Relaxed structures from a DFT study of P on Y's site in YAl3N4 (Cm)

They can include metastable forms and reference structures, such as a clean host or a free molecule. Learned potentials proposed many of the starting structures, and made any amorphous part.

A periodic cell (Al27N36PY8), relaxed in r2SCAN with forces of up to 0.40 eV/Å left:
72
Lattice="0 -9.8123 0 9.1326 0 5.0285 -8.6343 -4.9061 5.0669" pbc="T T T"
Y -0.003 -6.657 0.015
Y -0.002 -3.152 0.014
P 0.061 -9.812 0.17
N 0.301 -8.487 1.217
N 0.149 -4.904 1.232
N 0.3 -1.325 1.22
Al 1.838 -4.905 2.033
Al 2.001 -8.257 2.092
Al 2.001 -1.555 2.091
Al -1.297 -8.253 2.369
Al -1.321 -4.902 2.363
Al -1.297 -1.553 2.371
N -1.139 -6.583 3.292
N -1.141 -3.223 3.296
N -1.203 -9.809 3.426
N 4.714 -4.908 3.407
N 4.611 -8.082 3.46
N 4.614 -1.732 3.461
N 1.296 -8.182 3.919
N 1.293 -4.905 3.912
N 1.295 -1.629 3.918
N -4.637 -9.81 3.97
N -4.672 -6.53 3.981
N -4.672 -3.277 3.982
Al 6.272 -8.173 4.421
Al 0.42 -6.544 4.417
Al 6.332 -4.906 4.429
Al 0.42 -3.266 4.417
Al 6.273 -1.638 4.424
Al -5.541 -11.44 4.484
Al 0.413 -9.811 4.452
Al -5.541 -8.181 4.485
Al -5.501 -4.905 4.656
Y -2.681 -6.589 4.934
Y -2.681 -3.232 4.939
Y 3.217 -4.906 5.027
Y 3.177 -11.476 5.097
Y -2.699 -9.812 5.058
Y 3.177 -8.144 5.097
N -2.569 -4.912 6.17
N -2.576 -11.473 6.382
N 3.339 -9.811 6.406
N -2.576 -8.156 6.382
N -5.845 -11.446 6.494
N 0.087 -9.813 6.487
N -5.845 -8.176 6.496
N 6.021 -8.17 6.49
N 0.096 -6.525 6.516
N 3.275 -6.476 6.47
N 5.998 -4.903 6.491
N 0.097 -3.289 6.518
N 3.274 -3.333 6.47
N 6.023 -1.638 6.49
N -5.628 -4.905 6.615
Al -0.875 -11.461 7.138
Al 5.057 -9.809 7.122
Al -0.875 -8.164 7.138
Al 5.022 -6.52 7.138
Al -0.937 -4.908 7.095
Al 5.021 -3.287 7.14
Al -4.071 -11.437 7.489
Al 1.838 -9.812 7.508
Al -4.07 -8.189 7.489
Al 1.8 -13.099 7.59
Al 1.8 -6.524 7.588
Al -3.756 -4.906 7.641
N 1.959 -11.435 8.501
N 1.96 -8.188 8.5
N -1.927 -4.905 8.71
N 1.812 -4.905 8.899
N -1.415 -11.452 9.008
N -1.415 -8.171 9.008
